Simulation summary

Calculations on MoOCl4 adsorbed on F-terminated TiN(111) (a full F monolayer on the sites of the next N layer) (0.93 nm² surface unit cell, gas-phase pressure of 10 Pa) with transition-state theory on optB88-vdW//r2SCAN+rVV10 (remark: not checked against measurements; includes a rearrangement of the surface) yield a lg θeq for molecular adsorption at 250 °C, with no reactions considered of -5.9.